{"formula": "bare TiN(100)", "case": "reaction [C4H10Si]H* + MoCl5 → [C4H10Si]MoCl4* + HCl at a full inhibitor layer of butylsilane (bound by SiH3(nBu) → SiC4H11* + ½ H2; 5.6 per nm²), 1.78 nm² cell, gas at 10 Pa", "xc": "transition-state theory on r2SCAN+rVV10", "remark": "not checked against measurements; a higher saddle may lie on the way; an unconfirmed saddle; other bonds change too; with estimated vibrations", "log₁₀ of the Arrhenius prefactor for the surface reaction starting from the adsorbed state, in s⁻¹, at 400 °C": 10.8}
{"formula": "bare Ru(0001) slab", "case": "reaction Co(CO)3(NO) → Co(CO)3* + NO* at a full inhibitor layer of (dimethylamino)trimethylsilane (bound by SiMe3(NMe2) → SiC5H14N* + ½ H2; 1.9 per nm²), A = 1.57 nm², P = 10 Pa", "xc": "transition-state theory on optB88-vdW//r2SCAN+rVV10", "remark": "not checked against measurements; from a constrained structure, not a true saddle; the inhibitors move aside, over an unknown barrier; the rate leaves out the wait in a deeper state, so may be far too fast; the top may be a constrained point on the way into the layer; with estimated vibrations", "base-10 logarithm of the per-site net rate in s⁻¹ at 150 °C, assuming no competing reactions": -4.4, "base-10 logarithm of the per-site net rate in s⁻¹ at 250 °C, assuming no competing reactions": -3.7, "base-10 logarithm of the per-site net rate in s⁻¹ at 350 °C, assuming no competing reactions": -3.2}
{"formula": "OH-covered m-HfO2(-111) (terminal hydroxyls: 2.3 nm⁻², bridging hydroxyls: 2.3 nm⁻²)", "case": "reaction O-H* + MoCl5 → O-MoCl4* + HCl (with that O pulled off the surface), A = 1.31 nm², P = 10 Pa", "xc": "transition-state theory on r2SCAN+rVV10", "remark": "this method missed its lab check on sticking probabilities; a lower path may exist; includes a rearrangement of the surface; other bonds change too; with estimated vibrations", "activation energy of the reaction from the adsorbed state, from the local Arrhenius slope at 250 °C [eV]": 1.17, "log₁₀ of the Arrhenius prefactor for the surface reaction starting from the adsorbed state, in s⁻¹, at 250 °C": 13.0, "decadic logarithm of the rate coefficient in s⁻¹ for reaction out of the adsorbed state at 250 °C": 1.8}
{"formula": "bare W(110)", "case": "reaction C4H10N* + H2O → BuNH2 + OH* at a full inhibitor layer of butylamine (bound by BuNH2 → C4H10N* + ½ H2; 6.1 per nm²), 1.48 nm² cell, gas at 10 Pa", "xc": "transition-state theory on optB88-vdW//r2SCAN+rVV10", "remark": "r2SCAN+rVV10 missed its lab check on layers' densities and losses", "activation energy of the reaction from the adsorbed state, from the local Arrhenius slope at 250 °C [eV]": 0.63, "decadic logarithm of the rate coefficient in s⁻¹ for reaction out of the adsorbed state at 250 °C": 3.7, "log10 of the reaction probability per surface collision at 250 °C": -8.8}
{"formula": "methylated amorphous SiO2 (a model of SiOCH), with 2.8 Si-CH3 and 1.4 OH per nm²", "case": "reaction OH* + Si(nBu)(OH)3 → C4H11O3Si* + H2O (Si(nBu)(OH)3 = butyltrihydroxysilane), 1.45 nm² cell, gas at 10 Pa", "xc": "transition-state theory on ωB97M-V//r2SCAN+rVV10", "remark": "r2SCAN+rVV10 missed its lab check on sticking probabilities; one patch of a glass that a learned potential made; the slab may have a lower form", "base-10 logarithm of the per-site net rate in s⁻¹ at 150 °C, assuming no competing reactions": -8.5, "base-10 logarithm of the per-site net rate in s⁻¹ at 250 °C, assuming no competing reactions": -7.6, "base-10 logarithm of the per-site net rate in s⁻¹ at 350 °C, assuming no competing reactions": -6.9, "base-10 logarithm of the per-site net rate in s⁻¹ at 450 °C, assuming no competing reactions": -6.5}
{"formula": "bare Cu(111) slab", "case": "reaction Ru(dmpd)2 → C14H21Ru* + H* (by C-H scission; Ru(dmpd)2 = bis(2,4-dimethylpentadienyl)ruthenium) at a full inhibitor layer of aniline (bound by aniline → C6H6N* + ½ H2; 5.4 per nm²), A = 1.48 nm², P = 10 Pa", "xc": "transition-state theory on rev-vdW-DF2//r2SCAN+rVV10", "remark": "not checked against measurements; a surface atom is drawn up, over an unknown barrier; from a constrained structure, not a true saddle; with estimated vibrations", "decadic logarithm of the rate coefficient in s⁻¹ for reaction out of the adsorbed state at 250 °C": -18.0}